Computed values

When diffusion of the pair of substitutional S and a vacancy on Si sites along the coincidence interface of tetragonal MoSi2(110) with Ta-terminated WC-type TaN(0001) (surface cell ratio 4:9, misorientation 0.1°, ε1 = 2.8% and ε2 = 2.5% in TaN) is calculated with r2SCAN meta-GGA (remark: this method missed its lab check; an idealized interface), the segregation energy from the same defect in bulk MoSi2 (negative if bound) is -2.10 eV.